Calculated properties

r2SCAN+rVV10 predicts that the reaction Al-O + H2O → Al-OH + H-O of one molecule with one Al-O bond in amorphous Al2O3 (at one 1.79 Å bond picked as typical, with the attacked Al bonded to 4 O, and the leaving O to 3 Al at angles of 125° and 134° to the bond, with the molecule beside it, before it reacts) (remark: a learned potential made the glass; other bonds change too) has a distance from the attacked Al to the leaving O of 1.81 Å, a distance from the attacked Al to the molecule's O of 2.89 Å, a distance from the molecule's O to the transferred H of 1.07 Å and a distance from the leaving O to the transferred H of 2.63 Å.